First-principles data

compound; symmetry; case; theory; remark; result
GdTiSbO6; P312; temperature: 300; HSE; without scattering by spins; "largest eigenvalue of the κ_l tensor at 300 K (HSE06 + BTE) 7.06 W m⁻¹ K⁻¹; Tr(κ_L)/3 of the isotope-pure crystal at 300 K from the phonon Boltzmann equation with HSE06 6.61 W m⁻¹ K⁻¹; a-axis lattice thermal conductivity at 300 K (BTE, HSE06) 7.06 W m⁻¹ K⁻¹; lattice contribution to the thermal conductivity along b at 300 K (Boltzmann transport, HSE06 hybrid functional) 7.06 W m⁻¹ K⁻¹; κ_L along c at 300 K (HSE06, phonon BTE) 5.55 W m⁻¹ K⁻¹"
TiSe5; Cmcm; -; r²SCAN; -; enthalpy of formation -0.64 eV per atom
ZnInGaO4; R3m; -; AMSET without the carriers' screening of phonons (r²SCAN's bands fitted to HSE06's, with spin-orbit coupling); -; AMSET carrier mobility at a p-type doping level of 10¹⁹ cm⁻³ and T = 300 K 5 cm²/(V s)
Ir2HfSi; Cmcm; -; HSE06, intrinsic part, bands filled at 300 K; -; "spin Hall conductivity (HSE06) 301 ħ/e S/cm; unconventional spin Hall conductivity (HSE06, spin polarisation along the spin flow) 338 ħ/e S/cm"